According to hybrid DFT (HSE06), neutral antisite S on the Se sublattice (3-fold site) in a sheet of Sb₆S₄Se₂Te₃ (supercell size: 30 atoms, reference: pure elements) (remark: doubtful: it includes the strain energy of another functional's geometry) has a ΔE_f of 0.11 eV.